DFT results

crystal & symmetry & case & theory & remark & result \\
\hline
TiW2 & #69 & (100) face, t_film = 4.7 Å & PBEsol & doubtful & N(E) within ~0.2 eV of E_F 1.076 states/eV per atom \\
Cd2Hg2MgZn3Se8 & #8 & - & PBE & - & effective mass of electrons 0.05 m0 \\
Hf3S5Se & - & sheet & PBEsol & - & CBM depth below vacuum 5.15 eV \\
LaNi2As2 & I4/mmm & (101) surface, 11.4 Å film & r2SCAN & - & ⟨d_NN⟩ 2.456 Å; slab thickness between the outermost nuclei 10.46 Å; minimum atomic pair distance r_min 2.261 Å \\
Cs2PdF6 & Fm-3m & (110) surface, 6.3 Å film & r2SCAN & doubtful: it includes the strain energy of another functional's geometry & surface energy γ 0.16 J/m^2 \\
CdZnSeTe & #160 & - & SevenNet-0+D3(BJ) (machine-learned potential) & - & V/N 28.4 A^3/atom \\
W4Ge3Si5 & #38 & V_Si× (next to 1 Ge, 4 Si and 5 W), vs. pure elements, 24 atoms/cell & PET-OMat-S (machine-learned potential) & - & defect formation energy 2.34 eV \\
Ge2SeS & - & ultrathin sheet & HSEsol & - & theoretical E_gap 1.87 eV \\
LaCu2Sn2 & #129 & (100) face, t_film = 6.7 Å & PBE+D3(BJ) & doubtful: it includes the strain energy of another functional's geometry & surface energy γ 1.29 J/m^2 \\
ThSiO4 & I41/amd & (100) surface, 10.7 Å film & SevenNet-0 (machine-learned potential) & - & surface energy γ 0.76 J/m^2 \\
TiSiC2 & R3m & neutral Si-on-C antisite (next to 1 Si and 3 Ti), under -1% of biaxial strain in the (0001) plane (on the ordered crystal's own axes), 64-atom cell, from the pure elements & PBEsol & - & defect formation energy 3.08 eV \\
Bi3SbTe6 & - & ultrathin sheet & optB86b-vdW & - & ionization potential (IP) 5.46 eV \\
LaYO3 & P-3m1 & (11-20) surface, 5.6 Å film & r²SCAN+D3(BJ)-ATM & - & CBM depth below vacuum 1.14 eV \\
SrCaO2 & P-6m2 & (11-20) surface, 5.1 Å film & rigid-ion Morse (force field) & - & surface energy γ 1.18 J/m^2 \\
LaAu & #63 & - & vdW-DF & - & N(E) within ~0.2 eV of E_F 0.822 states/eV per atom; average Fermi velocity 4.166 10⁵ m/s \\
TaNb2Si6 & #21 & - & LDA & - & N(E) within ~0.4 eV of E_F 0.315 states/eV per atom \\
HfTi2SiO8 & #21 & - & PBEsol & - & V/N 11.2 A^3/atom \\
BN & - & (110) film, about 9 Å thick, with Al for the outermost B & HSE06@PBE & - & ionization potential (IP) 3.78 eV \\
TiSSe & - & ultrathin sheet & LDA & doubtful & ionization potential (IP) 6.39 eV \\
blue gold (AuIn2) & - & (111) face, t_film = 15.1 Å & r2SCAN & - & WF 4.16 eV \\
indium mononitride & - & (11-20)-oriented film, ca. 7 Å thick, outermost indium exchanged for gallium & PBE & - & theoretical E_gap 0.91 eV \\
Ru2CoRh3 & #156 & - & PET-OMat-S (machine-learned potential) & doubtful: the cell and its end members may not have kept one structure & energy relative to the composition-weighted average of RuCo2 and RuRh2 in their P-3m1 forms 17.47 meV atom⁻¹ \\
YLuSe2F2 & #166 & (11-20) face, t_film = 4.0 Å & PET-MAD-S 1.6 (machine-learned potential) & - & surface energy γ 0.52 J/m^2 \\
Ga2Al3As5 & R3m & (11-20) surface, 8.1 Å film & LDA & - & CBM depth below vacuum 4.17 eV \\
RhNiAs & #129 & - & rev-vdW-DF2 & - & N(E) within ~0.4 eV of E_F 0.249 states/eV per atom \\
FeSnAs & #31 & - & PBEsol & - & unit-cell parameter a 2.996 Å; cell length b 5.718 Å; cell parameter along the c axis 6.078 Å; theoretical density 7.957 g cm⁻³; ⟨d_NN⟩ 2.391 Å; minimum atomic pair distance r_min 2.284 Å \\
Mg3Pt2Al & Fd-3m & - & PBE & - & N(E) within ~0.4 eV of E_F 0.369 states/eV per atom \\
pyrite iridium disulphide & - & (001) face, t_film = 8.5 Å & PBEsol & - & WF 5.05 eV \\
B2 iron monoaluminide & - & (110) face, t_film = 8.0 Å & PET-OMat-S (machine-learned potential) & - & surface energy γ 1.84 J/m^2 \\
GaAl2As3 & #156 & (11-20) face, t_film = 6.0 Å & PET-OMAD-S+D3(BJ) (machine-learned potential) & - & surface energy γ 1.04 J/m^2 \\
Ga3AsP2 & #4 & - & PBE & - & theoretical width of the largest electronic gap close to E_F 1.077 eV; theoretical gap between the highest occupied and lowest unoccupied levels 1.077 eV \\
Mg2CdIn2SiO8 & #8 & - & SevenNet-0 (machine-learned potential) & - & V/N 12.4 A^3/atom \\